| Formula | Case | Functional | Remark | E_B(C 1s) (adsorbate-free surface E_vac = 0, calibrated to one experimental line) [eV] |
|---|---|---|---|---|
| β-Si3N4(0001) with 6.0 NH2 and 6.0 NH per nm² | C atom (in C4H10Al; bonded to 3 H and C; one of 2 alike) of the adsorbed product of the step N-H* + AlEt3 → N-AlEt2* + C2H6, coverage 0.67 per nm² | PBEsol ΔSCF on r²SCAN+rVV10 geometries | its lab check passed, but had no case like this; the product may have lower forms | 288.61 |